* the reaction SiH2F* → SiHF* + H* on Si-terminated ZrSi2(021) (axes c < a < b): RPBE//rev-vdW-DF2 activation energy (E_a) relative to the adsorbed reactant state 0.67 eV
* O-site C with added H close to the a-SiO2/a-InGaZnO4 interface, a-InGaZnO4 side of interface 1, d = 4.0 Å: HISS (remark: one site in one model; includes a wider rearrangement of the stack; an unsure charge correction; the passivant doesn't stay bonded at the defect; its depth differs with its charge; not checked against measurements) H binding energy at fixed charge state q = +6 (free-atom reference, positive = bound) 1.19 eV, H binding energy at fixed charge state q = +5 (free-atom reference, positive = bound) 5.62 eV, energy gain on capture of a free H atom (positive if bound), Fermi level at the a-InGaZnO4 conduction band minimum 2.82 eV
* zirconium carbide [#225], titanium diffusing by the vacancy mechanism, substituting for Zr, as a complex with a vacant Zr site: optB86b-vdW on r2SCAN geometries (remark: not checked against measurements) solute–vacancy binding energy (positive = attractive) 0.59 eV
* orthorhombic (Pca2_1) HfO2(111) ferroelectric capacitor with Ru(0001) electrodes at zero bias, 6 cation planes thick, hcp Ru strained to fit the film, abrupt single-domain model, polarization counted from cubic fluorite, with 1/2 O removed for each outermost cation at its top interface, polarized toward the top interface: r2SCAN+rVV10 (remark: not checked against measurements) E_z in the film (+z along the out-of-plane polarization) -1.1 MV/cm
* silicon [#227], interstitial argon atom at a 30° Shockley partial dislocation, Burgers vector 1/6⟨112⟩, line along ⟨110⟩, glide plane (111), core structure: glide set, with its core atoms paired along the line, one defect per 15.4 Å of line: r²SCAN (remark: this method missed its lab check) binding energy to the dislocation (positive = attractive) at a Fermi level 0.14 eV above the VBM 4.12 eV, binding energy to the dislocation (positive = attractive) at a Fermi level 0.73 eV above the VBM 4.19 eV
* polar orthorhombic (Pca21) HfO2 with Ce on 12.5% of the cation sites, (111) film at 0% biaxial strain, one quasi-random Hf28Ce4O64 cell, uniform polarization reversal through the tetragonal structure: PBEsol (remark: not checked against measurements) transition-state energy for polarization switching, relative to the initial polar state 54.3 meV per formula unit, total energy change on polarization reversal with the dopant configuration frozen 3.3 meV per formula unit, spontaneous polarization P_s (half the switched charge along c) 48.7 μC/cm2
* aluminum nitride, Zn_Al–Ga_Al, charge +1, spin 1, about Cs symmetry, nucleus: Al with 4 N at 1.87 to 1.91 Å, 1.91 Å from the atom with the most spin, mean of 2 alike: DD-PBE0 on HSE06 geometries quadrupole coupling constant C_Q(²⁷Al) 4.82 MHz, atomic spin population (Voronoi partitioning) -0.003 electrons
* ZnInGaO4 [R3m], interstitial Ti: HSE06 (remark: a lower state may be missing; less sure for a partly filled d or f shell; the host's gap may be too narrow; the guest may have taken a host atom's site; this method missed its lab check) (+4/+3) defect level above the top of the valence band 2.50 eV
* substitutional Mo on Al sites at the Al3Sc(111)/TaN(0001) interface (WC-type TaN, N-terminated), 1 solute per 0.87 nm², 1:4 surface unit cell match, twist angle 0°, TaN strain -1.6% and -1.6%: PBEsol (remark: the same calculation in r2SCAN missed its lab check; an idealized interface, with no sites tried inside the TaN; a lower, rearranged form isn't counted; the conductor would break within itself first; the fracture surfaces are metastable) free-surface minus interface segregation energy per solute atom (Rice-Wang, negative = embrittling), with the solute on the Al3Sc fracture surface 0.37 eV
* SiO2/Si0.75Ge0.25(110) stack with the Si0.75Ge0.25 coherently strained to silicon, Si atom (bonded to 3 O at 1.62 to 1.64 Å and 1 Si at 2.41 Å; 1.2 Å from the defect's centre; 4.0 Å into the amorphous SiO2 from the interface) at an O vacancy (charge 0; 3.4 Å into the amorphous SiO2 from the interface) in a stack: r2SCAN ΔSCF on HSE06 geometries (remark: atoms' shifts narrowly missed their lab check; one small model of the interface; the frozen core made Si's shifts 12% too large in test molecules) Si 2p chemical shift relative to the same atom in the absence of the defect -0.69 eV
* Ge(100)-(2×1):H, one H per surface dimer atom, reaction Ge-H* + ZrCl4 → Ge-ZrCl3* + HCl (ligand exchange on a hydrogen-ended surface), cell cross-section 1.28 nm² parallel to the surface: r2SCAN+rVV10 ZPE(TS) − ZPE(adsorbed state) -0.06 eV, zero-point correction to E_TS, with the separated reactants as the zero of energy -0.05 eV, zero-point vibrational energy (ZPVE) correction to the adsorption energy of the reactant before it reacts 0.01 eV, zero-point correction to ΔE_rxn, from the separated reactants to the separated products -0.04 eV
* purple plague [#225], Cr_Au, Δμ_i ≤ 0 and vacancy E_f ≥ 0 as the only bounds on the rich limits, no limits from other compounds: RPBE on r2SCAN geometries (remark: not checked against measurements) dissolution energy of Cr from bulk Cr (Au-rich) 2.71 eV, dissolution energy of Cr from bulk Cr (Al-rich) 1.45 eV